Computed values

Calculations on WSnS3Te [P3m1] with GGA-PBE (remark: doubtful: it includes the strain energy of another functional's geometry) yield a formation energy from the elements of -0.2 eV atom⁻¹. With DFT-LDA, we obtain for alpha-titanium aluminum carbide 312 (remark: doubtful: it includes the strain energy of another functional's geometry) a formation energy from the elements of -0.9 eV atom⁻¹.